Simulation summary

## MgO (100) surface, no adsorbates, ligand transfer O* + SOCl2 → O-SOCl* + Cl*, which hands Cl to a top Mg atom (originally bonded to 5 O), 1.41 nm^2 surface supercell
rev-vdW-DF2//r²SCAN+rVV10 results
remark: not checked against measurements; a lower path may exist; its electronic state is in doubt; the ligand ends on another atom; the saddle may be that of another motion
E(TS) − E(adsorbed state): 0.93 eV
energy of the transition state relative to the isolated reactants: 0.09 eV
reverse barrier (from the adsorbed state): 1.64 eV
overall barrier (largest rise from any state to a later one): 0.93 eV

## α-cristobalite SiO2(101) with 4.9 single Si-OH groups per nm², reaction O-SiPh(OMe)2* + H2O → O-SiPh(OH)(OMe)* + MeOH (co-reactant's ligand exchange; following O-H* + SiPh(OMe)3 → O-SiPh(OMe)2* + MeOH; the grafted Si is bonded to one O of the surface), periodic surface cell, 1.63 nm²
r²SCAN+rVV10 results
remark: this method missed its lab check on barriers; a higher saddle may lie on the way
barrier height referenced to the adsorbed state: 1.22 eV
apparent activation energy (TS relative to the separated reactants): 0.41 eV
reverse activation energy from the adsorbed products: 1.09 eV